rhombohedral alumina (No. 160), biaxially strained by +2.4% in the (10-10) plane, cell otherwise fixed by M06-SX -> computed E_g (direct) 6.195 eV [lab value: unstrained Al2O3 (sapphire, R-3c): band gap = 9.0 eV (300 K)]
orthorhombic VW2NbSi4 (No. 25) by hybrid DFT (HSE06) (remark: doubtful: it includes the strain energy of another functional's geometry) -> formation energy per atom -0.18 eV/atom
Nb3MoS8 (R3m), -1.5% biaxial strain in the (0001) plane by r²SCAN+D3(BJ) -> mean density of states in a window of roughly ±0.4 eV centred on E_F 0.564 states/eV per atom, ΔE vs. the undeformed cell 7.207 meV/atom, average in-plane normal stress (+ tensile, − compressive) -4.157 GPa
tetragonal V5Pd (No. 123), in the Ti5Pd lattice by DFT (PBEsol) -> mean density of states in a window of roughly ±0.2 eV centred on E_F 1.382 states/eV per atom
orthorhombic LiMgTlO3 (No. 44) by DFT (PBEsol) -> polycrystalline shear modulus in the Voigt-Reuss-Hill approximation 45.87 GPa, Young's modulus E in the Hill approximation 119.9 GPa, Poisson's ratio (Hill) 0.307, polycrystalline P-wave velocity 4.828 km/s, v_t (polycrystal) 2.547 km/s
AgGa4AlSe8 (P-42m) by SevenNet-l3i5+D3(BJ) (machine-learned potential) -> volume 24.2 A^3/atom
trigonal MgZn3Se2Te2 (No. 156), (0001) plane strained biaxially by -2.4% by DFT (r2SCAN) -> lowest zone-centre optic mode frequency (negative when imaginary) 30.20 cm^-1
orthorhombic Sc4Se5S (No. 43) by DFT (LDA) (remark: doubtful) -> effective mass of electrons 0.35 m₀
trigonal Cs3BrI2 (No. 164) by PBEsol+D3(BJ) -> formation energy per atom -1.94 eV/atom
rhombohedral VFe2Ni (No. 166) by MACE-MPA-0 (machine-learned potential) (remark: without LO-TO splitting) -> highest optical phonon frequency at Γ 256 cm^-1
Pb2MgSnTe4 (R3m), -2% biaxial strain in the (11-20) plane by DFT (LDA) -> volume 29.5 A^3/atom
Pd3Te2 (R32) by hybrid DFT (HSE06) -> volume 21.3 A^3/atom